Simulation summary

Compound	Case	Functional	Remark	Result
gaseous GeMe2Et	name: ethyldimethylgermanium	ωB97X-D3(BJ)	-	Hirshfeld charge of the germanium atom 0.27 e; stockholder (Hirshfeld) charge on each methyl ligand -0.10 e; q_Hirshfeld(Et) -0.09 e; Hirshfeld spin population on the Ge atom 0.73; Hirshfeld spin population on each methyl ligand 0.09; Hirshfeld spin density on the ethyl group 0.10
gaseous GeF⁻	triplet, anion of: fluorogermylidyne radical	ωB97X-D3(BJ)	-	Hirshfeld charge of the germanium atom -0.62 e; Hirshfeld charge of the fluorine atom -0.38 e; Hirshfeld spin population on the Ge atom 1.90; Hirshfeld spin population on the F atom 0.10
gaseous GeCl3(NEt2)⁺	doublet, cation of: trichloro(diethylamino)germane	ωB97X-D3(BJ)	the ion is at best metastable	Hirshfeld charge of the germanium atom 0.50 e; Hirshfeld partial charge on each chlorine atom -0.03 e; diethylamido (NEt2) Hirshfeld group charge 0.58 e; Hirshfeld spin population on the Ge atom 0.03; integrated spin density on each Cl atom (Hirshfeld partitioning) 0.02; NEt2 Hirshfeld spin population 0.95
gaseous GeF4(thf)	name: tetrafluoro(tetrahydrofuran)germanium	ωB97X-D3(BJ)	-	Hirshfeld charge of the germanium atom 0.65 e; Hirshfeld q_min(F) -0.25 e; highest Hirshfeld charge on any F atom -0.23 e; Hirshfeld charge on the tetrahydrofuran ligand 0.27 e
gaseous GeHMe3⁺	doublet, cation of: trimethylgermane	ωB97X-D3(BJ)	-	Hirshfeld charge of the germanium atom 0.55 e; q_Hirshfeld(terminal H on central Ge) -0.01 e; min. Hirshfeld charge per Me ligand 0.07 e; max. Hirshfeld charge on one Me ligand 0.32 e; Hirshfeld spin population on the Ge atom 0.20; Hirshfeld spin population on the terminal H atom bonded to the central Ge 0.02
gaseous GeH(OH)3⁺	doublet, cation of: trihydroxygermane	ωB97X-D3(BJ)	-	Hirshfeld charge of the germanium atom 0.74 e; q_Hirshfeld(terminal H on central Ge) 0.05 e; minimum Hirshfeld charge of any OH ligand -0.04 e; max q_Hirshfeld(OH ligand) 0.13 e; Hirshfeld spin population on the Ge atom 0.00; Hirshfeld spin population on the terminal H atom bonded to the central Ge 0.00
gaseous GeCl2Br2⁻	doublet, anion of: dibromodichlorogermane	ωB97X-D3(BJ)	-	Hirshfeld charge of the germanium atom 0.21 e; Hirshfeld partial charge on each chlorine atom -0.26 e; Hirshfeld partial charge on each bromine atom -0.34 e; Hirshfeld spin population on the Ge atom 0.34; integrated spin density on each Cl atom (Hirshfeld partitioning) 0.07; integrated spin density on each Br atom (Hirshfeld partitioning) 0.27
gaseous GeClBr2⁻	singlet, anion of: dibromochlorogermyl radical	ωB97X-D3(BJ)	-	Hirshfeld charge of the germanium atom 0.06 e; Hirshfeld charge of the chlorine atom -0.34 e; Hirshfeld partial charge on each bromine atom -0.36 e
gaseous GeF3Br	name: bromotrifluorogermane	ωB97X-D3(BJ)	-	Hirshfeld charge of the germanium atom 0.63 e; Hirshfeld partial charge on each fluorine atom -0.20 e; Hirshfeld charge of the bromine atom -0.02 e
gaseous GeCl3(acac)⁺	doublet, rearranged, cation of: (acetylacetonato)trichlorogermane	ωB97X-D3(BJ)	-	Hirshfeld charge of the germanium atom 0.51 e; Hirshfeld q_min(Cl) -0.05 e; highest Hirshfeld charge on any Cl atom -0.01 e; Hirshfeld spin population on the Ge atom 0.01; integrated spin density on each Cl atom (Hirshfeld partitioning) 0.00
gaseous GeMe2Cl2⁻	doublet, anion of: dichlorodimethylgermane	ωB97X-D3(BJ)	-	Hirshfeld charge of the germanium atom 0.20 e; stockholder (Hirshfeld) charge on each methyl ligand -0.18 e; Hirshfeld partial charge on each chlorine atom -0.42 e; Hirshfeld spin population on the Ge atom 0.56; Hirshfeld spin population on each methyl ligand 0.07; integrated spin density on each Cl atom (Hirshfeld partitioning) 0.15
gaseous GeOBr⁺	singlet, rearranged, cation of: bromooxogermanium	ωB97X-D3(BJ)	-	Hirshfeld charge of the germanium atom 0.85 e; Hirshfeld charge of the oxygen atom -0.20 e; Hirshfeld charge of the bromine atom 0.35 e